When TiSiC2 (#8) is calculated with DFT-PBEsol, the CBM effective mass is 0.37 m_e.
When rubidium hexafluoroplatinate(IV) (#164) is calculated with DFT-HSE06, the calculated band gap E_g is 4.8 eV.
We ran DFT-PBE on ZrSiN2O (#8) and found that its hole eff. mass (directional harmonic avg.) is 1.420 m_e.
We ran DFT-PBEsol on a 2D form of SnPtSe4 (lattice parameters set to SnPtS4 values) and found that its ionisation energy is 5.1 eV.
We ran MACE-MPA-0 (machine-learned potential) on Pd3AgCuIn (#156) and found that its ΔH_f is -0.3 eV per atom.
When L12 TaRh3 is calculated with DFT-PBE, the DOS within ~0.2 eV of E_F is 0.517 states/eV per atom and the avg. Fermi velocity v_F is 5.399 10⁵ m/s.
When TaMo3S8 (Imm2) (+0.5% uniaxial strain along [010]) is calculated with PBE+D3(BJ), the volume per atom is 18 Å3/atom.
When Ga2B4N3P3 (#38) is calculated with PBE+D3(BJ), the ΔH_f is -0.1 eV per atom.